Simulation summary

formula & symmetry & case & theory & remark & result \\
\hline
BiTeSe$_4$ & P2/m & two-dimensional structure, layer count 4 & rVV10 & - & cleavage energy E$_{cl}$ 0.48 J/m2 \\
MnCoCdSi (110) & P4mm & slab thickness = 5.8 Å & PBEsol & - & mean nearest-neighbour distance 2.421 Å; geometric slab thickness excluding atomic radii 4.254 Å; shortest nearest-neighbor distance 2.206 Å \\
ZrTi2V3C6 & C2/m & Mn substituting for Ti, 1 in 4 & r2SCAN & - & electronic DOS in a window of about ±0.4 eV centered on the Fermi energy 0.405 states/eV per atom; spin polarization near the Fermi level -6.89 %; net spin magnetisation per cell 0.648 μB; maximum site-projected spin moment 2.519 μB \\
CsRbNa$_4$Ag$_6$P$_4$ & P2/m & - & PET-OMat-S (machine-learned potential) & - & atomic volume 25.1 Å^3/atom \\
InGaSTe & R3m & two-dimensional structure, layer count 2 & LDA & - & calculated band gap 0.79 eV \\
SrCaZn$_2$Si$_2$ & P-3m1 & neutral v$_{\mathrm{Si}}$, supercell of 24 atoms & PBEsol & - & electronic DOS in a window of about ±0.4 eV centered on the Fermi energy 0.394 states/eV per atom \\
Ba2NH & P-3m1 & (11-20) surface, 9.6 Å film & MS1 & - & γ$_{surf}$ 0.53 J/m2 \\
Mn$_5$Fe$_5$Ga$_2$ & C2/m & Mo$_{\mathrm{Fe}}$ (next to 3 Fe, 3 Ga and 6 Mn), x_Mo = 10% & r2SCAN & doubtful & electronic DOS in a window of about ±0.4 eV centered on the Fermi energy 0.856 states/eV per atom; spin polarization near the Fermi level -14.03 %; net spin magnetisation per cell 49.92 μB; maximum site-projected spin moment 3.033 μB \\
In3Al2Sb5 & R3m & - & PET-OMat-S (machine-learned potential) & - & atomic volume 33.9 Å^3/atom \\
Pt$_4$Ag & I4/m & - & EAM (force field) & - & atomic volume 15.0 Å^3/atom \\
Ca$_5$InSi$_2$ & Fmmm & neutral N$_{\mathrm{i}}$, supercell of 32 atoms & HSE06 & - & electronic DOS in a window of about ±0.4 eV centered on the Fermi energy 0.421 states/eV per atom \\
In$_3$Te & R-3m & neutral C$_{\mathrm{i}}$, supercell of 28 atoms & HISS & - & electronic DOS in a window of about ±0.4 eV centered on the Fermi energy 0.315 states/eV per atom \\
Bi3SbTe6 & P21/m & - & LDA & doubtful: it includes the strain energy of another functional's geometry & enthalpy of formation -0.12 eV per atom \\
ScZrSi (100) & P4/nmm & slab thickness = 8.0 Å & r2SCAN & - & electronic DOS in a window of about ±0.2 eV centered on the Fermi energy 0.947 states/eV per atom \\
monoclinic Cu2SiS3 & Cc & Cr substituting for Cu (site 1 of 2), 8.33% Cr & LDA & - & net spin magnetisation per cell 5 μB; maximum site-projected spin moment 4.409 μB \\
TiIrAl$_2$ & - & (100)-oriented slab, ca. 8 Å thick, outermost aluminum exchanged for germanium & HSE06 & - & work function φ 4.40 eV \\
VRu$_3$Te$_6$ & R-3 & - & PET-OMat-S (machine-learned potential) & - & elastic constant C$_{44}$ 58.90 GPa; ω$_{max}$(Γ) of the simulation cell 239.1 1/cm; ν$_H$ 0.269; longitudinal acoustic velocity (polycrystalline average) 4.052 km s⁻¹; polycrystalline transverse sound velocity 2.278 km s⁻¹; Debye temperature Θ$_D$ from the average sound velocity 267.0 K \\
BaNiF6 & R-3m & - & r2SCAN & - & calculated direct band gap 2.219 eV \\
Ag$_4$Cu$_2$AsPSe$_8$ & C2 & - & PET-OMat-S+D3(BJ) (machine-learned potential) & - & ω$_{max}$(Γ) of the simulation cell 354.4 1/cm; energy of mixing ΔE$_{mix}$ (reference states: Ag$_2$CuPSe$_4$ and Ag$_2$CuAsSe$_4$, both in space group I-4) 2.237 meV/atom \\
kotulskite (PdTe) & P6$_3$/mmc & (10-10) slab, slab thickness = 10.8 Å & rev-vdW-DF2 & - & work function φ 4.92 eV \\
Ca$_2$AlSi (010) & Amm2 & slab thickness = 11.1 Å & r2SCAN+D3(BJ)-ATM & doubtful: the smearing may have much effect on the result & work function φ 3.38 eV \\
BaCuSi (100) & P4/nmm & slab thickness = 10.4 Å & HSE12+SOC & - & work function φ 2.72 eV \\
CaLa4Zn5 & P4/mmm & (110) surface, 7.8 Å film & r2SCAN & - & γ$_{surf}$ 0.83 J/m2 \\
HfSn2Se6 & P-31m & sheet, 2 layers & HSE06+D3 & - & ionization potential 6.70 eV \\
FeCo$_3$Pt$_4$ & I4/mmm & Ir$_{\mathrm{Co}}$ (next to 4 Co and 8 Pt), substitution level 1/12 & PET-OMat-S (machine-learned potential) & - & energy of substitution 0.42 eV \\
LiBaP & P63/mmc & (11-20) surface, 11.2 Å film & vdW-DF3-opt2 & - & ionization potential 3.26 eV \\
Nb3MoRu2 & P4/mmm & neutral Nb-on-Ru antisite, 24-atom cell, from the pure elements & r2SCAN & - & E$_f$ -0.18 eV \\
Y$_3$IrCu$_2$Al$_3$ & P-62m & - & SCAN & - & calculated band gap 0.00 eV \\
NbWV$_2$S$_8$ & Imm2 & P$_{\mathrm{S}}$ (site 2 of 4), substitution level 1/16 & LDA & doubtful: it includes the strain energy of another functional's geometry & energy of substitution 1.39 eV \\
KAs$_2$ & C2/m & - & MACE-MPA-0 (machine-learned potential) & - & atomic volume 29.2 Å^3/atom \\
Ta$_3$NbV$_6$Si$_6$ & Amm2 & - & PBEsol & - & B$_0$ 215 GPa \\
Sr2MoO5 & C2/m & Rb substituting for Sr (6-fold site), 1 in 8 & r2SCAN & - & energy of substitution 4.33 eV \\